ωB97M-V//ωB97X-D3(BJ) predicts that the gas-phase dissociation Ta(NMe2)⁺ → Ta + NMe2⁺ (remark: not checked against measurements; a ground state's spin is unsure; an atom's spin-orbit lowering may be too small; the ion is taken intact, though it has a lower isomer) has a dissociation energy at 0 K of 5.57 eV.
ωB97M-V/SMD//B3LYP-D4 gives the reaction in which H2O2 keeps its own O–O bond while splitting the Sn–O bond of Sn(OH)3–OSi(OH)3 (a cluster model of tin silicate) in water (3 additional explicit waters, etchant concentration 1 mol/L, via initial coordination of the entering group to the metal) (remark: this method missed its lab check; includes the metal's uptake of water; the metal may hold too few waters; forms with a further bridge, which can be much lower, were left out) an E_elec(PC) rel. to isolated reactants of -76.7 kJ mol⁻¹.
DD-RSH-CAM predicts that a substitutional Ni impurity at the Mo site in 3R-MoS2 (remark: less sure for a partly filled d or f shell; this method missed its lab check) has a (-1/0) acceptor level above the valence band of 0.21 eV, a (-1/0) acceptor level below the conduction band of 1.17 eV, a (-2/-1) double acceptor level above the valence band of 0.97 eV and a (-2/-1) double acceptor level below the conduction band of 0.41 eV.
r2SCAN+rVV10 gives a (111) superlattice of perovskite SrTiO3 and CaTiO3 (1 and 1 cation planes in turn, stress-free, space group Pmn21, pseudocubic axes a ≤ b ≤ c) (remark: not checked against measurements; the cell is polar, so this may be a frozen ferroelectric's response; omits the quantum motion that keeps real SrTiO3 non-polar) a polarization P from ionic displacements and formal charges of 8.8 μC/cm2.
RPBE gives S at the Σ9 symmetric tilt GB in bcc Mo with boundary plane (114) and tilt axis [1-10] (with 1.19 solute atoms per square nanometre) (remark: the same calculation in r2SCAN missed its lab check) a solute segregation energy from its most stable site in bulk Mo to the most favourable segregation site (negative for exothermic segregation) of -2.55 eV.
rev-vdW-DF2 predicts that the band of the rock of CH3 bonded to Si (mixed with the antisymmetric Si-C stretch of CH3 bonded to Si; the 2nd highest in wavenumber of 3 such; 2 modes per cell) at the reacting site after the step Si-H* + SiMe3(NMe2) → Si-SiMe3* + HNMe2 on H–Si(100)(2×1) with one Si–H bond per dimer atom (simulation cell of 1.2 nm²) (remark: the product may have lower forms) has an ω_harm (intensity-weighted mean) of 729 cm⁻¹.
rev-vdW-DF2 predicts that the (211) surface plane of MoSi2 in #139 (outer planes as cut: Si/Si/Mo/Si at depths of 0.0/0.5/0.9/1.4 Å, axes: 3.2 × 3.2 × 7.9 Å) (remark: not checked against measurements) has a work function Φ of 5.18 eV. Experiment gives MoSi2 (I4/mmm) a work function of 4.73 eV.
ωB97M-V//PBE0-D3(BJ) predicts that the gas-phase reaction GeH3(NEt2) → GeH4 + EtN=CHMe (remark: not checked against measurements) has an enthalpy of reaction at 298 K of 63.8 kJ mol⁻¹, a Gibbs free energy of reaction at 298 K and 1 bar of 19 kJ mol⁻¹, a Gibbs free energy of reaction at 500 K and 1 bar of -13 kJ mol⁻¹ and a Gibbs free energy of reaction at 700 K and 1 bar of -44 kJ mol⁻¹.
RPBE on r2SCAN geometries predicts that vacancy-assisted Co migration in TiB2 in #191 (Ti-site substitutional–vacancy pair, vacancy also on the Ti site) (remark: not checked against measurements; may not be converged with the cell's size) has a solute–vacancy binding enthalpy at 0 K (positive when the pair is bound) of 0.18 eV.
PBE0-D3(BJ) predicts that the gas-phase reaction Hf(OMe)3(OEt) → Hf(OH)(OMe)3 + C2H4 (remark: not checked against measurements) has an enthalpy of reaction at 298 K of 75.0 kJ mol⁻¹ and a reaction entropy at a temperature of 298 K and a pressure of 1 bar of 174 J/(mol K).
r2SCAN predicts that wurtzite GaN alloyed with Mg and Zr at 8.33% and 8.33% of the cation sites, respectively (cell relaxed to zero stress, single Ga40Mg4Zr4N48 SQS, all units switched together via the layered hexagonal phase) (remark: the same calculation in r2SCAN+rVV10 missed its lab check; real films switch at far lower fields) has an Ec (intrinsic, max. path slope, forward) of 31.2 MV/cm and a backward-switching intrinsic Ec, from the steepest gradient of the energy–polarization path of 29.5 MV/cm.
r2SCAN+rVV10 gives 3-hexyne adsorbed on amorphous Al2O3 with 7.2 OH per nm² (coverage 0.45 per nm², intact) (remark: one small patch, and a learned potential made the glass; the surface is metastable, as it has a lower form; a bond of the surface opens) a total Bader charge summed over the adsorbate atoms, net of nuclear charge of 0.03 e and a vacuum level shift ΔE_vac due to adsorption of -0.52 eV.